(Al, Sb) co-doped anatase TiO2 (2 Al_Ti + 2 Sb_Ti in 8 f.u.), minimum-energy configuration among those examined, no residual stress, sp. gr. C2/m by r2SCAN+rVV10 (remark: not checked against measurements) => effective coordination number (ECN) of aluminum 5.9, Δr_max(Al) from the ideal site 0.06 Å, avg. bond distance for Sb 1.972 Å, shortest nearest-neighbour bond length at Sb sites 1.930 Å, effective coordination number (ECN) of antimony 6, Δr_max(Sb) from the ideal site 0.06 Å
Gd-doped zinc-blende Al0.75Sc0.25N (8.33% of cations replaced), unstressed, disorder represented by a single Al32Sc12Gd4N48 quasirandom cell by r2SCAN+rVV10 => effective CN of Al 4.0, mean bond length of aluminum atoms 1.916 Å, effective CN of Sc 4.0, mean bond length of scandium atoms 2.074 Å, effective CN of Gd 4.0, mean bond length of gadolinium atoms 2.232 Å
layered hexagonal (held flat) Al0.67Sc0.33N with Ga on 8.33% of the cation sites, clamped to the wurtzite phase's (0001) plane at -3% biaxial strain, one quasi-random Al28Sc16Ga4N48 cell by r2SCAN+rVV10 => effective CN of Al 3.2, mean bond length of aluminum atoms 1.785 Å, effective CN of Sc 3.9, mean bond length of scandium atoms 1.989 Å, effective CN of Ga 3.0, mean bond length of gallium atoms 1.800 Å
AlN in the NaCl (B1) structure containing 50% lutetium on the metal sites, unstressed, disorder represented by a single Al24Lu24N48 quasirandom cell by r2SCAN+rVV10 => effective CN of Al 5.1, mean bond length of aluminum atoms 2.074 Å, effective CN of Lu 5.8, mean bond length of lutetium atoms 2.288 Å, effective CN of N 5.1, mean bond length of nitrogen atoms 2.160 Å
planar-constrained layered hexagonal phase of AlN with 8.33% of the cations replaced by Be and 8.33% of the anions by O, unstressed, disorder represented by a single Al44Be4N44O4 quasirandom cell by r2SCAN+rVV10 => effective CN of Al 4.7, mean bond length of aluminum atoms 1.933 Å, effective CN of Be 3.4, mean bond length of beryllium atoms 1.795 Å, effective CN of N 4.6, mean bond length of nitrogen atoms 1.923 Å
wurtzite Al0.67Sc0.33N co-doped with Ti on 2.08% of cation sites and C on 2.08% of anion sites, unstressed, disorder represented by a single Al31Sc16TiCN47 quasirandom cell by r2SCAN+rVV10 => effective CN of Al 4.0, mean bond length of aluminum atoms 1.909 Å, effective CN of Sc 4.0, mean bond length of scandium atoms 2.079 Å, effective CN of Ti 4.0, mean bond length of titanium atoms 1.939 Å
tetragonal polymorph of Hf0.5Zr0.5O2 (P42/nmc) with 3.12% of its cation sites taken by Al and 3.12% by Ta, unstressed, disorder represented by a single Hf15Zr15AlTaO64 quasirandom cell by r2SCAN+rVV10 => effective CN of Al 4.0, mean bond length of aluminum atoms 1.825 Å, effective CN of Hf 6.4, mean bond length of hafnium atoms 2.128 Å, effective CN of Zr 6.5, mean bond length of zirconium atoms 2.142 Å
Gd-doped layered hexagonal AlN (16.7% of cation sites, layers held flat), εxx = εyy = +3% referred to the wurtzite phase's (0001) plane, one SQS realization, Al40Gd8N48 by r2SCAN+rVV10 => effective CN of Al 3.8, mean bond length of aluminum atoms 1.902 Å, effective CN of Gd 4.6, mean bond length of gadolinium atoms 2.229 Å, effective CN of N 3.5, mean bond length of nitrogen atoms 1.918 Å
AlN:Ca,Si (12.5 and 12.5 cat%, respectively), layered hexagonal structure with the layers fixed flat, unstressed, disorder represented by a single Al36Ca6Si6N48 quasirandom cell by r2SCAN+rVV10 => effective CN of Al 4.3, mean bond length of aluminum atoms 1.945 Å, effective CN of Si 4.4, mean bond length of silicon atoms 1.849 Å, effective CN of Ca 4.8, mean bond length of calcium atoms 2.224 Å
antipolar Pbca phase of Hf0.5Zr0.5O2 with Al substituted on 6.25% of the cation sites and 1.56% of the O sites vacant for charge compensation, in-plane lattice fixed to the polar phase's (111) plane at -2% biaxial strain, most stable orientation of this phase, one Hf15Zr15Al2O63 special quasirandom structure by r2SCAN+rVV10 => effective CN of Al 5.5, mean bond length of aluminum atoms 1.949 Å, effective CN of Hf 6.8, mean bond length of hafnium atoms 2.118 Å, effective CN of Zr 6.7, mean bond length of zirconium atoms 2.127 Å
layered hexagonal (held flat) AlN with La on 16.7% of the cation sites, clamped to the wurtzite phase's (0001) plane at 0% biaxial strain, one quasi-random Al40La8N48 cell by r2SCAN+rVV10 => effective CN of Al 3.5, mean bond length of aluminum atoms 1.858 Å, effective CN of La 3.7, mean bond length of lanthanum atoms 2.318 Å, effective CN of N 3.0, mean bond length of nitrogen atoms 1.859 Å
Y-doped wurtzite Al0.67Sc0.33N with Y on 16.7% of cation sites, (0001) film, +2% biaxial strain, one Al24Sc16Y8N48 SQS by r2SCAN+rVV10 => effective CN of Al 3.9, mean bond length of aluminum atoms 1.933 Å, effective CN of Sc 4.2, mean bond length of scandium atoms 2.126 Å, effective CN of Y 4.4, mean bond length of yttrium atoms 2.261 Å
(Al, Ta) co-doped rutile TiO2 with 1 Al and 1 Ta on Ti sites in 8 formula units, stress-free Cm structure, most stable atomic arrangement found by r2SCAN+rVV10 (remark: not checked against measurements) => effective coordination number (ECN) of aluminum 6, Δr_max(Al) from the ideal site 0.01 Å, avg. bond distance for Ta 1.975 Å, shortest nearest-neighbour bond length at Ta sites 1.954 Å, effective coordination number (ECN) of tantalum 6, Δr_max(Ta) from the ideal site 0.04 Å
w-Al0.67Sc0.33N with Ca at 18.8% of the metal sites and charge-balancing vacancies at 6.25% of the N sites, unstressed, disorder represented by a single Al23Sc16Ca9N45 quasirandom cell by r2SCAN+rVV10 => effective CN of Al 3.8, mean bond length of aluminum atoms 1.909 Å, effective CN of Sc 4.1, mean bond length of scandium atoms 2.115 Å, effective CN of Ca 3.8, mean bond length of calcium atoms 2.326 Å
tetragonal (P42/nmc) HfO2 with Al on 12.5% of the cation sites and compensating vacancies on 3.12% of the O sites, with the dopants filling adjacent cation planes in turn, normal to the polar phase's b axis, stress-free, Hf28Al4O62 cell by r2SCAN+rVV10 => effective CN of Al 4.2, mean bond length of aluminum atoms 1.802 Å, effective CN of Hf 6.7, mean bond length of hafnium atoms 2.135 Å, effective CN of O 3.1, mean bond length of oxygen atoms 2.079 Å
wurtzite AlN co-doped with Mg (16.7% of cation sites) and Si (16.7% of cation sites), (0001) film, +3% biaxial strain, one Al32Mg8Si8N48 SQS by r2SCAN+rVV10 => effective CN of Al 3.9, mean bond length of aluminum atoms 1.910 Å, effective CN of Mg 3.9, mean bond length of magnesium atoms 2.067 Å, effective CN of Si 3.9, mean bond length of silicon atoms 1.786 Å